Calculated properties

formula, symmetry, functional, remark, largest atomic moment [μB], magnetisation [T], size of the spin polarisation at Fermi level [%], lead of parallel spins over the best other order [meV per magnetic atom]
Ti4CoIr, I41/amd, r2SCAN, the magnetic order is undecided, 1.41, 0.00, 0.00, -2